DFT results

GAM predicts that the (001) surface of Ti4Pd4Au3 [I4/mmm] (15.7 Å film) has a density of states within about 0.2 eV of the Fermi energy of 1.229 states/eV per atom.

r2SCAN predicts that the (100) surface of BaGa2Al4 [Cmmm] (9.0 Å film) has a surface energy σ of 0.74 J m⁻².